With HSE06, we obtain for monoclinic Fe₅Pt₄Pd (1 1 0) [P2/m] (slab thickness = 4.6 Å) a net magnetic moment μ of 1.84 μ_B/atom.
With r2SCAN, we obtain for EuCrO4 [I41/amd] a net magnetic moment μ of 1.17 μ_B/atom.
Calculations on a thin (112̄0)-oriented layer of PtNiO₂ (≈7-Å-thick layer with the outermost Ni substituted by Co, indices in the ordered crystal's lattice basis) with r2SCAN yield a net magnetic moment μ of 0.35 μ_B/atom.
Calculations on cubic CrMnIrSi [F4̄3m] with PBEsol (remark: doubtful) yield a net magnetic moment μ of 0.50 μ_B/atom.
Calculations on cubic DyTl [Pm3̄m] with rev-vdW-DF2+U yield a net magnetic moment μ of 2.42 μ_B/atom.
With LDA+SOC, we obtain for orthorhombic FePd₃Cu (1 0 0) [Cmcm] (slab thickness = 3.9 Å) a net magnetic moment μ of 0.86 μ_B/atom.
Calculations on monoclinic Fe₆Ga₂Al (1 0 0) [C2/m] (slab thickness = 5.9 Å) with r2SCAN yield a net magnetic moment μ of 1.77 μ_B/atom.
With r2SCAN, we obtain for tetragonal CrCo₅Al₄ (1 1 0) [P4/mmm] (slab thickness = 4.0 Å) (remark: doubtful) a net magnetic moment μ of 0.51 μ_B/atom.
Calculations on the (110) surface of Sc5MnCu4 [P4/mmm] (9.0 Å film) with r2SCAN (remark: doubtful) yield a net magnetic moment μ of 0.27 μ_B/atom.
Calculations on tetragonal CoPtNi₂Al₄ (1 1 0) [P4mm] (slab thickness = 8.1 Å) with HSE06 yield a net magnetic moment μ of 0.18 μ_B/atom.
With PBEsol, we obtain for monoclinic PbCuF₄ (0 1 0) [C2/m] (slab thickness = 8.6 Å) a net magnetic moment μ of 0.17 μ_B/atom.
Calculations on cubic Cr₂Al₃ (0 0 1) [P4₁32] (slab thickness = 12.9 Å) with r2SCAN+rVV10 (remark: doubtful) yield a net magnetic moment μ of 0.40 μ_B/atom.
Calculations on orthorhombic Co₃Ni₃GeSi₅ [Pmm2] with LDA yield a net magnetic moment μ of 0.08 μ_B/atom.
With SCAN, we obtain for tetragonal Fe₆NiPt [P4/mmm] a net magnetic moment μ of 2.32 μ_B/atom.
Calculations on the (100) surface of CrAsTe [Pca21] (9.4 Å film) with HSE12 yield a net magnetic moment μ of 1.00 μ_B/atom.
Calculations on monoclinic Mn₂CoNi₁₂ [C2/m] with vdW-DF2 yield a net magnetic moment μ of 0.99 μ_B/atom.
With vdW-DF-cx, we obtain for a thin (101)-oriented layer of CrAl₄ (film thickness ca. 12 Å, Miller indices {215} in the underlying tetragonal lattice, Au substitution at the outermost Al positions) a net magnetic moment μ of 0.34 μ_B/atom.
Calculations on tetragonal CoPdNi₂ (1 1 0) [P4/mmm] (slab thickness = 9.1 Å) with PBEsol+SOC yield a net magnetic moment μ of 0.88 μ_B/atom.
With AM05, we obtain for orthorhombic Co₂PtNi₄ (0 1 0) [Imm2] (slab thickness = 5.2 Å) a net magnetic moment μ of 0.99 μ_B/atom.
Calculations on tetragonal CoPtNi₂Al₂ [P4mm] with PBEsol yield a net magnetic moment μ of 0.24 μ_B/atom.
With PBEsol, we obtain for the (100) surface of SrCuMnGe2 [I-4m2] (4.2 Å film) a net magnetic moment μ of 0.75 μ_B/atom.
Calculations on NiSnO3 [R-3] with r2SCAN yield a net magnetic moment μ of 0.40 μ_B/atom.
With mBEEF, we obtain for tetragonal Y₃Co₂Zn [P4/mmm] a net magnetic moment μ of 0.18 μ_B/atom.
Calculations on orthorhombic KLaYMnO₅ [Imm2] with optB86b-vdW yield a net magnetic moment μ of 0.44 μ_B/atom.
Calculations on a thin (112̄0)-oriented layer of RbMgCrBr₆ (thickness ≈ 10 Å) with PBEsol yield a net magnetic moment μ of 0.33 μ_B/atom.
With PBEsol, we obtain for a (100) film of Fe2Pt2Ni5 (about 12 Å thick (on the ordered crystal's own axes)) a net magnetic moment μ of 1.09 μ_B/atom.
Calculations on trigonal MoCrC (112̄0) [P3m1] (slab thickness = 5.9 Å) with HSE06 yield a net magnetic moment μ of 0.75 μ_B/atom.
Calculations on a (010) film of Mn2GeO4 (about 14 Å thick) with HISS (remark: not the ground state) yield a net magnetic moment μ of 1.43 μ_B/atom.
Calculations on a (100) film of GdVO4 (about 7 Å thick, with Se for the outermost O) with HISS yield a net magnetic moment μ of 1.17 μ_B/atom.
With PBEsol, we obtain for monoclinic Cs₂Fe₂I₅Br [Cm] a net magnetic moment μ of 0.80 μ_B/atom.
Calculations on the (11-20) surface of MnFe2Ni [R-3m] (3.6 Å film) with r2SCAN yield a net magnetic moment μ of 2.72 μ_B/atom.
With r2SCAN+D3(BJ)-ATM, we obtain for triclinic CuTa₂O₆ [P1̄] (remark: not the ground state) a net magnetic moment μ of 0.11 μ_B/atom.